crystal & case & method & remark & result \\
\hline
product complex of the gas-phase silylation Ir(MeCp)(cod) + SiH4 → Ir(SiH3)(cod) + MeCpH & singlet; MeCpH: 1-methylcyclopentadiene, cod: 1,5-cyclooctadiene & ωB97X-D3(BJ) & - & H-C distance (bond that the reaction forms) 1.10 Å; H-C Mayer bond order (bond that the reaction forms) 0.95 \\
a regular O atom near the interface of amorphous Al2O3 on amorphous InGaZnO4 & 5.1 Å into the amorphous Al2O3 from interface 1, total charge +1, reaction: O-H → H on another O, sought towards the channel's middle & HISS & one path at one site in one model; not checked against measurements & forward barrier 0.69 eV; reverse barrier 0.90 eV; reaction energy (final less initial state) -0.21 eV \\
non-crystalline Si$_3$N$_4$ with 4.3 surface NH$_2$ and 4.3 surface NH per square nanometer & (1,3-cyclohexadiene)(p-cymene)ruthenium adsorbed on a full inhibitor layer of acetic acid (bound by AcOH + NH2* → C2H3O2* + NH3; 4.3 per nm²), less one molecule per cell,, supercell area of 1.16 nm² & transition-state theory on rev-vdW-DF2//r2SCAN+rVV10 & not checked against measurements; one patch of a glass that a learned potential made; the slab has a lower form; with estimated vibrations & Arrhenius activation energy of molecular desorption (250 °C) 0.76 eV; log10 of the rate constant of molecular desorption in s⁻¹ (150 °C) 9.8; log10 of the rate constant of molecular desorption in s⁻¹ (250 °C) 11.6; log10 of the rate constant of molecular desorption in s⁻¹ (350 °C) 12.7 \\
gas-phase reaction GeH4 + HF → GeH3F + H2 & - & ωB97M(2)//PBE0-D3(BJ) & - & reaction enthalpy at 298 K -37.8 kJ/mol \\
8-formula-unit SrTiO$_3$ perovskite supercell with 1 La substituted for Sr and 1 Sc for Ti & one quasi-random cell, stress-free, space group R3, pseudocubic axes a ≤ b ≤ c & LDA & the same calculation in PBEsol on the r2SCAN+rVV10 structure missed its lab check; its symmetry isn't settled & optical permittivity along a 5.98; optical permittivity along b 5.98; optical permittivity along c 5.98 \\
amorphous In-Ga-Zn oxide (In:Ga:Zn = 2:2:1) & Ga atom (bonded to 5 O at 1.86 to 2.28 Å), defect-free, quenched sample 4 & LAK on r2SCAN geometries & such values missed their lab check; a learned potential made the glass & quadrupole coupling C_Q of ⁷¹Ga 14.5 MHz \\
the aqueous cleavage of the Zn-O bond of Zn(OH)(H2O)2-OGa(OH)2(H2O) (a cluster model of an oxide of In, Ga, Zn or Sn, such as IGZO or ITO) by H2O2 (keeping its O-O bond) & 3 further explicit waters, etchant at 1 mol/L, a path on which the metal first binds the new group & ωB97M-V/SMD//B3LYP-D4 & this method missed its lab check; includes the metal's uptake of water; the metal may hold too few waters; forms with a further bridge, which can be much lower, were left out & Gibbs energy of the reactant complex relative to the separated reactants (25 °C) 0.3 kJ/mol; Gibbs energy of the first transition state relative to the separated reactants (Zn-O forms and 2 H transfers, 25 °C) 18.1 kJ/mol; Gibbs energy of the intermediate relative to the separated reactants (with the bond whole and a new group other than water on the metal, 25 °C) -3.3 kJ/mol; Gibbs energy of the second transition state relative to the separated reactants (Zn-O breaks, 25 °C) 16.8 kJ/mol; Gibbs energy of the product complex relative to the separated reactants (25 °C) 16.4 kJ/mol \\
the third transition state in the aqueous cleavage of the Si-N bond of SiF3-NHSiH3 (a cluster model of silicon nitride) by water (helped by H2PO4⁻) & 3 further explicit waters, etchant at 1 mol/L, associative path; at this point: Si-O forms & B3LYP-D4/C-PCM & - & Si-N distance (bond to the leaving group) 1.938 Å; magnitude of the imaginary frequency 94 cm-1; Si-O distance (forming bond) 2.769 Å; angle between the forming bond and the bond to the leaving group 89 degrees \\
the reaction CH2OH* → HCHO* + H* on Ru(10-15) & - & r2SCAN+rVV10//rev-vdW-DF2 & not checked against measurements & reaction energy (each species adsorbed separately) -0.52 eV \\
BHOH(ads) → BOH(ads) + H(ads) on the Mo(321) surface & - & rev-vdW-DF2 & - & B-H distance in the transition state (breaking bond) 1.75 Å; magnitude of the transition state's imaginary frequency (rigid slab) 567 cm-1; net Bader charge on the adsorbate in the transition state -0.85 e; zero-point correction to the forward barrier -0.09 eV \\
OH-terminated α-cristobalite SiO$_2$(101) bearing 4.9 single Si–OH groups per square nanometer & surface O atom (bonded to H and Si, and to Al of the adsorbate; donating an H bond to O; 0.1 Å below the adsorbate-free surface's top heavy atom) beside the adsorbed product of the step O-H* + AlEt3 → O-AlEt2* + C2H6, adsorbate coverage of 0.61 per nm² & HSE06 ΔSCF on r2SCAN+rVV10 geometries & its lab check passed, but had no case like this; the product may have lower forms & core-level O 1s binding energy (from the vacuum level of the adsorbate-free surface, calibrated to one measured line) 539.61 eV; core-level O 1s binding-energy shift (relative to the substrate's own line) 1.66 eV \\
Si–Br bond cleavage in SiH$_3$-Br by H2O in aqueous solution & 3 additional explicit water molecules, pure water, associative mechanism & r2SCAN-D4/SMD//B3LYP-D4 & this method missed its lab check; rough, as its top isn't a saddle & Gibbs energy barrier at 25 °C (largest rise from the reactants or any minimum reached first) 20.6 kJ/mol; log10 of the Eyring rate per bond in s⁻¹ (25 °C, in pure water) 9.2 \\